Calculations on the Au_Si defect in 4H-silicon carbide (space group P63mc) (4H polytype, charge 0, spin 3/2, on the hexagonal site of Si, about C3v symmetry, nucleus: C with 3 Si at 1.85 to 1.86 Å and 1 Au at 2.12 Å, 2.12 Å from the atom with the most spin, mean of 3 alike) with PBEsol on HSE06 geometries yield an A_iso(¹³C) of 7.93 MHz, an axial component b of the carbon-13 hyperfine tensor (A∥ = a + 2b) of 8.83 MHz and a spin density integrated over the atom's Voronoi cell of 0.352 electrons. With PBEsol on HSE06 geometries, we obtain for N on C's site next to O on C's site in C (space group Fd-3m) (charge 0, spin 1/2, about Cs symmetry, nucleus: C with 3 C at 1.47 to 1.49 Å, with the most spin) an A_iso(¹³C) of 129 MHz, an axial component b of the carbon-13 hyperfine tensor (A∥ = a + 2b) of 69.0 MHz and a spin density integrated over the atom's Voronoi cell of 0.579 electrons. Calculations on C on O's site next to Mg on Hf's site in monoclinic HfO2 (space group P21/c) (charge -1, spin 1/2, on the O site with 3 Hf at a mean 2.08 Å, about C1 symmetry, nucleus: C with 1 O at 1.39 Å, 2 Hf at 2.21 to 2.47 Å and 1 Mg at 2.34 Å, part of the defect and with the most spin) with HSE06 hybrid DFT (remark: this charge is never the stable one) yield an A_iso(¹³C) of 63.4 MHz, an axial component b of the carbon-13 hyperfine tensor (A∥ = a + 2b) of 59.3 MHz, a spin density integrated over the atom's Voronoi cell of 0.648 electrons, an integrated s spin density inside the atomic PAW sphere of 0.020 electrons and a PAW-sphere p spin population of the atom of 0.328 electrons. With DD-PBE0 on HSE06 geometries, we obtain for C on O's site next to C on O's site in monoclinic ZrO2 (space group P21/c) (charge +1, spin 1/2, on the O site with 3 Zr at a mean 2.09 Å and the O site with 3 Zr at a mean 2.09 Å, about C1 symmetry, nucleus: C with 1 C at 1.29 Å and 3 Zr at 2.24 to 2.69 Å, part of the defect, 1.29 Å from the atom with the most spin) an A_iso(¹³C) of 6.19 MHz, an axial component b of the carbon-13 hyperfine tensor (A∥ = a + 2b) of 21.5 MHz and a spin density integrated over the atom's Voronoi cell of 0.236 electrons.